First-principles data

1. β-Si₃N₄(0001) surface with 6.0 NH₂/nm² and 6.0 NH/nm², reaction N-SiH2Me* + NH3 → N-SiHMe(NH2)* + H2 (co-reactant's ligand exchange; following N-H* + SiH3Me → N-SiH2Me* + H2; the grafted Si is bonded to one NH of the surface), periodic cell with a 1.50 nm² cross section: HSE06-D3(BJ)//r²SCAN+rVV10 (remark: r2SCAN+rVV10 missed its lab check on barriers) E(TS) − E(adsorbed reactants) 1.61 eV, barrier height measured from the separated reactants 1.30 eV, Ea,rev (from adsorbed products) 1.76 eV, overall energy barrier including desorption (largest rise from any state to a subsequent one) 1.61 eV
2. α-cristobalite SiO₂(101) surface with a single-silanol density of 4.9 nm⁻², reaction O-WCl4* + H2 → O-WHCl3* + HCl (co-reactant's ligand exchange; following O-H* + WCl5 → O-WCl4* + HCl; the grafted W is bonded to one O and one OH of the surface), 1.63 nm² slab cell: HSE06-D3(BJ)//r²SCAN+rVV10 with a ωB97M-V cluster correction (remark: r2SCAN+rVV10 missed its lab check on barriers) surface reaction barrier from the adsorbed reactant, E_act 1.15 eV, ETS − E(separated reactants) 1.04 eV, activation energy of the reverse reaction starting from the adsorbed products 0.46 eV, overall energy barrier including desorption (largest rise from any state to a later one) 1.15 eV
3. hydrogen-terminated germanium (111) with one Ge-H bond per top-layer atom, etch step (*Ge)GeF3 + HF(g) → *GeH + GeF4(g) (HF breaking the last Ge-Ge back bond), periodic slab with a lateral area of 1.25 nm²: r²SCAN+rVV10 (remark: this method missed its lab check on barriers) E(TS) − E(adsorbed reactants) 1.99 eV, energy of the transition state with respect to the infinitely separated reactants 1.60 eV, reverse barrier height measured from the adsorbed product state 1.27 eV
4. Si(100)-(2×1) surface with every surface dimer terminated by one Cl per atom, etch step F(g) → F (on its neighbour Si), with the surface's Si-Si (the named bond) parted (the first reaction of F• near the Si-Si dimer bond of (*Si)2(*SiCl)SiCl), lateral cell area of 1.18 nm²: rev-vdW-DF2//r²SCAN+rVV10 (remark: r2SCAN+rVV10 missed its lab check on barriers; a barrierless path may exist; a lower path may exist; another bond may react more easily; its electronic state is in doubt; semilocal DFT tends to lower or remove radicals' barriers; the etchant has already bound at the start; the saddle may be that of another motion) transition-state energy relative to the initial state of the path 0.21 eV, ETS − E_separated reactants -2.86 eV, Ea,overall (largest rise from any state to a later one) 0.21 eV